DFT results

Cd(NH2)I in #51 by HSE06 => theoretical band gap 3.43 eV
PdAlCr4S8 in I-4m2 by r²SCAN => theoretical band gap 0.44 eV
LaO(OH) in #11 by HSE06 => theoretical band gap 5.43 eV
C19H14F3N3 in #2 by HSE06 => theoretical band gap 2.84 eV
Ba5Ge2Br2 in #64 by r2SCAN+rVV10 => theoretical band gap 0.31 eV
Ca3BiP in #127 by r2SCAN+rVV10 => theoretical band gap 0.81 eV
LiYPtGe in #216 by r²SCAN => theoretical band gap 0.78 eV
K2ZrSe2S in #15 by HSE06 => theoretical band gap 2.36 eV
Mg3Zn2In in P4/mmm by r²SCAN => theoretical band gap 0.00 eV
Zr2Ir2BiAs in #6 by HSE06 => theoretical band gap 0.84 eV
La2Co2Cu in Immm by r²SCAN => theoretical band gap 0.00 eV
Y4Rh in Pm by r²SCAN => theoretical band gap 0.00 eV